[r2SCAN+rVV10] AuNa2Sb in Cmcm, no. 63: bulk modulus B_0 = 30 GPa
[r2SCAN+rVV10] PtLi2S2 in Immm, no. 71: mass per unit volume = 5.04 g/cc, E_hull (compound itself excluded from the hull) = 137 meV/atom, atomisation energy per atom = 4.08 eV atom⁻¹
[r2SCAN+rVV10] ZnBaSi in P6_3/mmc, no. 194: magnetic moment = 0.00 μB per atom
[PBE] TiSmO3Cl in C2/m, no. 12: mass per unit volume = 4.90 g/cc, E_hull (compound itself excluded from the hull) = -15 meV/atom
[PBEsol+DMFT at 600 K, paramagnetic] VFeO3 in R-3, no. 148, double counting: following, kelvin: 600: DMFT bandgap E_g in the PM phase = 0.3 eV, largest screened local moment along one axis from paramagnetic DMFT = 4.7 μB
[r2SCAN] VLiO2 in Cm, no. 8: magnetic moment = 0.00 μB per atom
[r2SCAN, contact part] Fe3Ca2O8 in C2, no. 5, element: Fe: Fermi contact hyperfine field at Fe = 27.0 T
[PBE] VSe2 in P-3m1, no. 164: mass per unit volume = 5.09 g/cc, atomisation energy per atom = 4.24 eV atom⁻¹, D(E_F) = 0.48 per eV per atom